Computed values

Bi4 Ni3 (space group C2/m, monoclinic)
functional: SevenNet-l3i5 (machine-learned potential)
lowest q = 0 optical phonon frequency ν$_{opt}$ (minus sign if imaginary): 55.98 cm^-1

ordered GaTe$_{0.5}$Se$_{0.5}$ (space group P6$_3$mc, hexagonal), free-standing 2D crystal, 2 layers thick
functional: PBE+D3(BJ)
cleavage energy: 0.32 J/m2

pyrite-type PtSb2 (space group Pa-3)
functional: GGA-PBE
calculated energy band gap: 0.00 eV
experiment: band gap 0.1 eV (indirect, approximate, optical absorption)

ordered Sn$_{0.5}$Ge$_{0.5}$S$_{0.5}$Se$_{0.5}$ (space group R3m, rhombohedral), neutral Se-on-S antisite defect, 28-atom supercell
functional: DFT-LDA
calculated max. energy gap near E$_F$: 0.388 eV

Br2 Mo1 O2 (space group Cc, monoclinic)
functional: GLLB-SC
calculated energy band gap: 1.99 eV

α-Mg$_3$Bi$_2$(11$\bar{2}$0), film thickness 7.0 Å
functional: GGA-PBE
remark: doubtful: the k-points may have missed a band edge, or a crossing of bands
VBM depth below vacuum: 4.00 eV

TaPO5 (space group P4/nmm)
functional: GGA-PBEsol
mean high-frequency relative permittivity: 4.105
n$_{avg}$ (long-wavelength limit, mean over directions): 2.026
birefringence (n$_e$ − n$_o$): 0.079

Co1 Ni1 Pt1 (space group P3m1, trigonal)
functional: GGA-PBE
cell volume per atom: 12.9 Å³ per atom

Ga1 Li1 S1 Se1(100) (space group Pmn2$_1$, orthorhombic), film thickness 3.9 Å
functional: HSE06@PBE
VBM depth below vacuum: 6.65 eV

Al1 F4 K1(100) (space group I$\bar{4}$m2, tetragonal), film thickness 7.3 Å
functional: DFT-LDA
EA: 3.19 eV

As1 Ga1 In2 N2 (space group C2, monoclinic), Si at the N position (next to 2 Ga and 2 In), substituted fraction x = 1/10
functional: GGA-PBEsol
ΔE$_{sub}$: 0.39 eV

L12 ScAl$_3$(111), film thickness 11.8 Å
functional: DFT-LDA
remark: doubtful: it includes the strain energy of another functional's geometry
γ$_{surf}$: 1.46 J/m2

Mg2Cd2CaZnO6 (space group Cm)
functional: GGA-PBEsol
cell volume per atom: 14.0 Å³ per atom

H1 Li1 O1 (space group P4/nmm, tetragonal), free-standing 2D crystal, 2 layers thick
functional: r2SCAN+D3(BJ)
calculated min. direct gap: 4.666 eV

FeNiB2 (space group Amm2)
functional: WC
DOS within ~0.2 eV of E$_F$: 0.387 states/eV per atom
⟨v$_F$⟩: 3.457 10⁵ m/s
spin polarisation of the electronic states near the Fermi level: 8.59 %
highest spin moment of any atom: 1.163 μ_B

Zn3SeTe2 (space group P3m1)
functional: HSE06@PBE
calculated max. energy gap near E$_F$: 1.465 eV
calculated E$_{LUMO}$ − E$_{HOMO}$: 1.465 eV

AlN (space group F-43m), neutral Al-on-N antisite, 32-atom cell, Al-rich
functional: SevenNet-0 (machine-learned potential)
E$_f$: 7.20 eV

La4 O4 Se3 (space group Amm2, orthorhombic), neutral La vacancy defect (site 1 of 3), 33-atom simulation cell, with respect to the elemental phases
functional: optB86b-vdW
remark: doubtful: it includes the strain energy of another functional's geometry
E$_f$: 10.14 eV

Al1 Ga4 In1 P6 (space group P3m1, trigonal), neutral Al-on-P antisite defect (site 2 of 6), 36-atom simulation cell, with respect to the elemental phases
functional: GGA-PBEsol
E$_f$: 2.57 eV

IrO2 (space group Pa-3)
functional: r²SCAN
DOS within ~0.4 eV of E$_F$: 0.614 states/eV per atom

C3 Nb4 (space group Fmmm, orthorhombic)
functional: SCAN
DOS within ~0.4 eV of E$_F$: 0.396 states/eV per atom

BiI3-type FeCl$_3$, free-standing 2D crystal, 2 layers thick
functional: DFT-LDA
remark: not the ground state
net spin moment: 1.21 μ_B/atom

Cu3 Ni2(001) (space group C2/m, monoclinic), film thickness 8.0 Å
functional: GGA-PBEsol
electron work function: 4.55 eV

As1 S2 Sb2(110) (space group C2/m, monoclinic), film thickness 14.7 Å
functional: revPBE+D3(BJ)
EA: 4.82 eV

Co1 Ni2 Si6 (space group P$\bar{3}$m1, trigonal)
functional: MACE-MPA-0 (machine-learned potential)
heat of formation: -0.41 eV/atom

rutile VO$_2$(100), film thickness 11.5 Å
functional: PET-OMat-S (machine-learned potential)
γ$_{surf}$: 1.03 J/m2

Se4 Sn1 V1 (space group P2/m, monoclinic), Br at the Se position (next to 2 Sn and 1 V), x_Br = 25%
functional: DFT-LDA
DOS within ~0.4 eV of E$_F$: 0.590 states/eV per atom

Mn1 Ni1 Te4 Zn2 (space group Pmm2, orthorhombic), P at the Te position (next to 2 Mn and 2 Zn), 6.25% P doping, +2% biaxial strain in the (001) plane ({001} in the parent tetragonal cell)
functional: GGA-PBE
remark: doubtful
lattice parameter a: 4.404 Å
cell length b: 8.758 Å
lattice constant c: 5.840 Å
average distance from the dopant site to its 4 nearest neighbors: 2.375 Å
atomic volume change ΔΩ/Ω$_0$: -1.877 %

B4 Co2 Mo1(001) (space group Immm, orthorhombic), film thickness 18.5 Å
functional: PET-MAD-S 1.6 (machine-learned potential)
γ$_{surf}$: 2.43 J/m2

ordered Sn$_{0.5}$Si$_{0.5}$O$_2$ (space group Cmmm, orthorhombic), neutral O vacancy defect (next to 1 Si and 2 Sn), biaxial ε$_∥$ = +2% on (001) ≡ {001}_tet, 24 atoms/cell
functional: GGA-PBEsol
average outward relaxation of the first-neighbor shell around the defect: -0.090 Å
largest host-atom relaxation distance: 0.213 Å

ordered WS$_{1.5}$Se$_{0.5}$ (space group P3m1, trigonal), N at the S position (site 2 of 3), substituted fraction x = 1/12
functional: PBE+D3(BJ)
lattice parameter a: 3.175 Å
lattice constant c: 12.25 Å
average distance from the dopant site to its 3 nearest neighbors: 2.004 Å
atomic volume change ΔΩ/Ω$_0$: -0.943 %

Ag1 Ti1 (space group P4/nmm, tetragonal)
functional: DFT-LDA
remark: doubtful
⟨v$_F$⟩: 3.746 10⁵ m/s